Computed values

| Compound | Space group | Theory | Remark | Highest Γ-point phonon frequency [cm^-1] |
|---|---|---|---|---|
| Pb₂SiC | P3m1, No. 156 | DFT-HSE06 | without LO-TO splitting | 802 |
| Au₂Ag₂SnSb | I4mm, No. 107 | DFT-r2SCAN | without LO-TO splitting | 139 |